Calculated properties

a shorted capacitor of wurtzite Al0.67Sc0.33N (0001) on Pt(111) and under Hf-ended HfN(111) (8 cation planes thick, ordered alloy with zigzag chains of the rarer cation, fcc Pt and rock-salt HfN strained to fit the film, abrupt single-domain model, polarized away from the top interface, at the interface that the polarization points away from) was studied in r2SCAN+rVV10 (remark: not checked against measurements), where its Al(film)–Hf(electrode) contacts per unit interface area equals 21.7 per nm², its shortest contact distance between film Al and electrode Hf atoms equals 3.23 angstrom and its average Al–Hf contact length (Al in the film, Hf in the electrode) equals 3.24 angstrom.